Formula, Symmetry, Case, Method, Volume [Å3/atom]
Zn16S15I, #217, spin polarisation off, DFT-r2SCAN, 20
OsSc2Li, #225, -, DFT-r2SCAN, 17
Heusler AlZrCu2, #225, -, r2SCAN+rVV10, 15
thallium(I) orthophosphate, #173, -, DFT-r2SCAN, 20